| formula | system | functional | remark | log10 of the uptake rate on Cu(111) over that on SiO2 (150 °C) | log10 of the uptake rate on Cu(111) over that on SiO2 (250 °C) | log10 of the uptake rate on Cu(111) over that on SiO2 (350 °C) |
|---|---|---|---|---|---|---|
| bare Cu(111) vs. a-SiO$_{2}$ (4.1 OH/nm²) | initial uptake of (cyclopentadienyl)tris(dimethylamido)hafnium with no inhibitor, precursor at 10 Pa | transition-state theory on rev-vdW-DF2//r²SCAN+rVV10 (no better than guessing on published processes) | this method missed its lab check on sticking probabilities; first steps on ideal surfaces, not a film's selectivity; one patch of a glass that a learned potential made; the slab has a lower form; this approach missed its lab check on selectivity; uptake on Cu(111) may be too high | -1.6 | -2.5 | -3.1 |